[hybrid DFT (HSE06)] arsenic vacancy (V_As) in the vicinity of the Al2O3/In0.5Ga0.5As(110) interface, 9.1 Å deep in In0.5Ga0.5As, measured from interface 2 (lower (110) face of In0.5Ga0.5As against Al2O3), 2 Ga + 2 In neighbours (remark: one site in one model; one charge is only metastable; the defect moves or rebonds away from this site; this method missed its lab check; includes rebonding): ΔQ = (Σ m_i ΔR_i²)^½ between charge states -2 and -3 = 5.6 amu^½ Å
[ωB97M-V/C-PCM//B3LYP-D4] splitting in aqueous solution, by the F⁻ anion with the NH4⁺ cation, of the Si–N bond in the Si(OH)3-NHSi(OH)3 cluster used to model silicon nitride, associative mechanism, 3 additional explicit waters, preformed etchant complex at 1 mol/L (remark: this method missed its lab check; ωB97M-V's Si-N barriers are far below those from measured etch rates): maximum Gibbs energy rise from the reactants or any minimum to a later transition state at 25 °C = 31.9 kJ/mol, log10(k_Eyring/s⁻¹) per bond at 25 °C with 1 mol/L pre-associated etchant = 7.2
[hybrid DFT (HSE06)] zinc blende SiGe, manganese dopant on a silicon site (Mn_Si), an ordered alloy, charge 0, spin 3/2, about C3v symmetry, nucleus: Ge with 3 Si at 2.38 Å and 1 Mn at 2.45 Å, 2.45 Å from the atom with the most spin (remark: may be spin-contaminated; sensitive to the k-mesh; rough, as it's sensitive to the k-mesh; the isotropic part lacks core polarization): ⁷³Ge Fermi contact hyperfine interaction = 5.45 MHz, anisotropic ⁷³Ge hyperfine coupling constant b (A∥ = a + 2b) = 0.01 MHz
[DFT (r2SCAN)] MgZnO2 (Pmc2₁) containing 6.6×10²⁰ cm⁻³ W dopants on Mg sites (W occupancy of 3.12% of the Mg sites), ordered alloy host, neutral dopants in a periodic supercell, lattice fixed at undoped r2SCAN values, C_s site, without spin-orbit coupling (remark: the same calculation in HSE06 missed its lab check; another form is close in energy, and other methods may prefer it): calculated ΔE_g (undoped host, same electron density, jellium background) = -0.014 eV, increase in the optical gap ΔE_g,opt (undoped host, equal electron density in jellium) = 0.747 eV, conductivity effective mass of the undoped host with an equal electron concentration in jellium = 0.438 m_e, unscreened plasma frequency of the undoped host with the same number of electrons in a jellium background = 1.44 eV
[RPBE] Zr diffusion along the coincidence interface of Mo(110) with Ti-terminated TiN(111), matched at 14:13 surface cells, rotated by 0.8°, TiN strained by 0.2% and -2.7% (remark: the same calculation in r2SCAN missed its lab check; an idealized interface): substitutional Zr energy relative to the most stable Zr site there = 0.00 eV, substitutional zirconium–molybdenum vacancy pair energy relative to the most stable zirconium state there = 2.18 eV
[PBEsol with a finer k-mesh on r2SCAN+rVV10 geometries] metal-ferroelectric-metal stack of (111)-oriented Pca2_1 Hf0.5Zr0.5O2 and Ir(111) electrodes at zero bias, 6 cation planes thick, ordered alloy, fcc Ir strained to fit the film, abrupt single-domain model, polarization counted from cubic fluorite, polarized from bottom to top, with one O vacancy in the outermost layer at the bottom interface, one per 45 Å², neutral cell (remark: not checked against measurements): uncorrected vacancy formation energy referenced to O2 at 0 K = 2.73 eV
[ωB97M-V/SMD//B3LYP-D4] breaking of the Al-As bond in a cluster model of AlAs, Al(OH)2(H2O)-AsH2, on reaction with H3PO4 in the aqueous phase, 3 additional explicit H₂O, etchant at 1 mol L⁻¹, alternative pathway (direct, no adduct) rather than the lowest found (remark: this method missed its lab check; the metal has fewer neighbors than in many solids, so may react far more easily than its film; the metal may hold too few waters; ωB97M-V's barriers on metals are below measured ones): maximum Gibbs energy rise from the reactants or any minimum to a later transition state at 25 °C = 41.8 kJ/mol
[DFT (r2SCAN)] interstitial metal impurity, Sr, in hydrogenated amorphous Si with 10 at.% H, charge state q = 0, lowest-energy site per supercell, averaged over supercells (remark: not checked against measurements; a learned potential made the glass; the glass settled further in some cells): formation energy in the Sr-rich limit (bulk Sr reference) = -1.87 eV, insertion energy relative to an isolated Sr atom = -3.70 eV
[RPBE//rev-vdW-DF2] ring C–H scission of adsorbed ethylcyclopentadiene to adsorbed EtCp and H on the (100) face of Ir, EtCpH: 1-ethylcyclopentadiene: E_TS − E_IS, with the adsorbed reactant as initial state = 0.39 eV, transition-state energy referenced to the vapour-phase reactant = -0.90 eV
[PBEsol on HSE06 geometries] monoclinic ZrO2 (P21/c), C on O's site next to Mg on Zr's site, charge +1, spin 1/2, on the O site with 3 Zr at a mean 2.09 Å, about C1 symmetry, nucleus: O with 4 Zr at 2.14 to 2.33 Å, 2.62 Å from the atom with the most spin (remark: this charge is never the stable one): isotropic ¹⁷O HFCC = -7.90 MHz, ¹⁷O anisotropic HFCC A_aniso (A∥ = A_iso + 2A_aniso) = -1.86 MHz, e²qQ/h for ¹⁷O = -0.91 MHz, local spin population from Voronoi analysis = 0.017 electrons
[r2SCAN + transition-state theory with a kT/h prefactor] trivalent silicon center bonded to one Si and two O atoms near the interface in SiO2-covered Si0.75Ge0.25(110) strained to match Si, 1.4 Å into the amorphous SiO2 from interface 1, total charge 0, reaction: Si-H + HCl → Si-Cl + H2 (remark: one path at one site in one model; not checked against measurements): base-10 logarithm of the zero-point-corrected forward rate in s⁻¹ at 125 °C = -2.3, base-10 logarithm of the zero-point-corrected forward rate in s⁻¹ at 400 °C = 4.1
[DFT (r2SCAN)] amorphous Ga-Zn oxide (Ga:Zn = 1:1), O atom (bonded to 2 Ga and 1 Zn; 3.60 Å from the defect) at interstitial H (charge -1; as a hydroxyl; nearest metals Zn at 2.4 Å, Zn at 2.5 Å, Ga at 2.6 Å, Ga at 2.8 Å and Zn at 3.0 Å) (remark: such values missed their lab check; a learned potential made the glass; metals trap two of the electrons; includes a lasting rearrangement of the glass): C_Q(¹⁷O) = -4.25 MHz, EFG asymmetry parameter η = 0.87
[DFT (r2SCAN)] amorphous In-Ga-Zn oxide (In:Ga:Zn = 3:1:2), O atom (bonded to 3 In and 1 Zn; 2.59 Å from the defect) at an O vacancy holding two H (charge 0; as two H on metals; the missing O was bonded to 1 In and 2 Zn; nearest metals Zn at 2.0 Å, In at 2.0 Å, Zn at 2.3 Å, In at 3.2 Å and Ga at 3.5 Å) (remark: not checked against measurements; a learned potential made the glass; with the core hole its sign may differ): O 1s XPS binding energy shift (initial-state approximation) referenced to the mean of all O sites in the defect-free film = -0.18 eV, ΔE_B(O 1s, initial state) with respect to the same site in the defect-free cell = -0.01 eV
[rev-vdW-DF2//r2SCAN+rVV10] silicon (100)-(2×1) with a single chlorine on each dimer atom, etch step (*O)2(*SiCl)SiCl + Cl(g) → (*O)(*SiCl)SiCl2 + *O• (Cl• breaking the Si-O back bond, from the Si side; O inserted in two of its back bonds), surface unit cell of 1.18 nm² (remark: r2SCAN+rVV10 missed its lab check on barriers; a lower path may exist; any barrier to the etchant's arrival is left out; its electronic state is in doubt; other bonds change too; semilocal DFT tends to lower or remove radicals' barriers; the saddle covers only a later part of the step; without the halogen atom's spin-orbit coupling): E_TS − E_separated reactants = -0.98 eV
[LC-ωPBE-D3(BJ)/SMD//B3LYP-D4] water-induced Si–O bond scission in aqueous SiF3-OSiH3 (a molecular model of SiO2), 1 extra explicit H2O, pure water with no added etchant, stepwise via adduct (remark: this method missed its lab check): maximum Gibbs energy rise from the reactants or any minimum to a later transition state at 25 °C = 52.3 kJ/mol, log10 k (Eyring, per bond, k in s⁻¹, 25 °C, pure water) = 3.6
[r2SCAN with semicore states] a-InGaZnO (In:Ga:Zn = 10:1:1), In atom (bonded to 5 O at 2.07 to 2.22 Å), undefected host, quenched structure no. 5 (remark: such values missed their lab check, which had only other elements; a learned potential made the glass): quadrupole coupling constant C_Q of ¹¹⁵In = 195 MHz
[DFT (r2SCAN)] tungsten (Im-3m, no. 229), ordered alloy formed by replacing 1 out of every 16 W atoms with Au, W15Au cell in Pm-3m, no net charge, uniaxial-stress tension in [100], other stress components zero: [010] lateral strain at a longitudinal tensile strain of 15% = -5.1 %, [010] lateral strain at a longitudinal tensile strain of 16.3% = -5.6 %, [010] lateral strain at a longitudinal tensile strain of 17.5% = -6.0 %, [010] lateral strain at a longitudinal tensile strain of 18.1% = -6.3 %, [010] lateral strain at a longitudinal tensile strain of 18.8% = -6.7 %, [010] lateral strain at a longitudinal tensile strain of 20% = -7.3 %
[optB88-vdW//rev-vdW-DF2] HCOOH on CH2CHCH2-precovered Mo(321) (2.7 CH2CHCH2/nm²), 1.11 nm² surface supercell (remark: the same calculation in rev-vdW-DF2 missed its lab check on clean surfaces): adsorbate binding energy (negative = attractive) = -1.67 eV, adsorption energy difference from the bare surface (positive if weaker) = 0.09 eV
[HSE06 ΔSCF on r2SCAN+rVV10 geometries] clean InP(110) slab, Si atom (in Cl2HSi; bonded to H and 2 Cl, and to P of the surface) of reacted SiHCl3 (split into Cl2HSi (on P) and Cl (on In)), coverage 0.68 × 10¹⁴ cm⁻² (remark: its lab check passed, but had no case like this; other products may be lower): Si 2p3/2 BE (vs. E_vac of the adsorbate-free surface, one-point calibration to experiment) = 107.34 eV
[r2SCAN+rVV10] restructured C54 TiSi2(001) with 0.6 Br nm⁻² adsorbed on the initially bare surface, surface unit cell of 1.57 nm² (remark: a rebuilt layer, which a real surface needn't reach; from a provisional projection): mean ICOHP for Br-Ti pairs where the added Br binds to 2 Ti = -2.56 eV, average covalent bond order ICOBI between Br and Ti for newly added Br bonded to 2 Ti = 0.46
[harmonic transition-state theory on r2SCAN+rVV10//rev-vdW-DF2] reaction Ru(CH2CHCHCH2)(PhEt)* → Ru(CH2CHCHCH)(PhEt)* + H* on Ru(0001) precovered with 5.0 O per nm², 1.59 nm² cell, PhEt: ethylbenzene (remark: the same calculation in rev-vdW-DF2 missed its lab check on clean surfaces' barriers; a pose with a barely broken bond is lower; an adsorbed state may be short-lived; may be too fast, as any rise to the separated fragments isn't counted): log10 of the rate constant of the forward reaction in s⁻¹ at 200 °C = 6.6, log10 of the rate constant of the forward reaction in s⁻¹ at 300 °C = 7.8, log10 of the rate constant of the forward reaction in s⁻¹ at 400 °C = 8.6
[r2SCAN+rVV10] hydroxylated (001) surface of monoclinic HfO2 with 7.6 bridging OH groups per nm², C atom (in C4H13HfN2O; bonded to 3 H and N; one of 4 alike) of the adsorbed product of the step O-Hf(NMe2)3* + H2O → O-Hf(NMe2)2(OH)* + HNMe2 (earlier: Hf(NMe2)4 binds at O-H and loses NMe2 as HNMe2), coverage 0.95 × 10¹⁴ cm⁻² (remark: the product may have lower forms): C–H bond length = 1.10 Å, C–N bond length = 1.45 Å, height h above the top non-H atom of the adsorbate-free slab = 3.8 Å
[B3LYP-D4/C-PCM] Si-Si oxidation step for Si in HF/H2O2/H2O solution (cluster model: Si(SiH3)3-SiH3), +3 explicit H2O, [preassociated etchant] = 1 M, stepwise oxidation (remark: this method missed its lab check): free energy rise between the two structures that determine the ωB97M-V barrier (25 °C) = 129.3 kJ/mol
[PBEsol on HSE06 geometries] B4 zinc oxide, silver–silicon defect pair (Ag_Zn–Si_Zn), charge +2, spin 1/2, about C1 symmetry, nucleus: Si with 4 O at 1.63 to 1.67 Å, part of the defect, 3.59 Å from the atom with the most spin (remark: the isotropic part lacks core polarization): isotropic hyperfine constant a(²⁹Si) = 0.04 MHz, axial spin-dipolar term b of the ²⁹Si A-tensor (A∥ = a_iso + 2b) = -0.16 MHz